Simulation summary

When a Fe-for-Hf substitution (Fe_{Hf}) in HfZrO4 (Pc, No. 7) (polar orthorhombic phase, Hf and Zr in alternate (001) planes, charge +1, spin 5/2, about C1 symmetry, nucleus: Zr with 7 O at 2.03 to 2.25 Å, 3.31 Å from the atom with the most spin) is calculated with HSE06 hybrid DFT (remark: hardly checked against measurements for such a metal; a lower, rearranged state exists; the isotropic part is numerically unsure by about 3 MHz; the isotropic part lacks core polarization), the isotropic ⁹¹Zr hyperfine coupling a is -2.08 MHz.